| crystal | space group | case | functional | energy separation from the CBM up to the lowest empty d state in one-shot GW on r2SCAN [eV] |
|---|---|---|---|---|
| MnGa2S4 | I-4 | start: r²SCAN | spin-polarised G0W0@r2SCAN | 0.14 |
| La2MgMnO6 | R-3 | start: r²SCAN | spin-polarised G0W0@r2SCAN | 0.00 |
| AgCrO4 | P-1 | start: r²SCAN | spin-polarised G0W0@r2SCAN | 0.00 |
| CaCu3Sn4O12 | Im-3 | start: r²SCAN | spin-polarised G0W0@r2SCAN | 0.67 |
| CuMnO2 | C2/m | start: r²SCAN | spin-polarised G0W0@r2SCAN | 0.00 |